Simulation summary

Mo₃S₃I (space group #148), Va(Mo)× defect, Mo-rich regime | r2SCAN+rVV10 | formation energy 2.4 eV
Th₃RuTe₂ (thorium ruthenium telluride) (space group #12), (021) surface plane | r2SCAN+rVV10 | work function 3.5 eV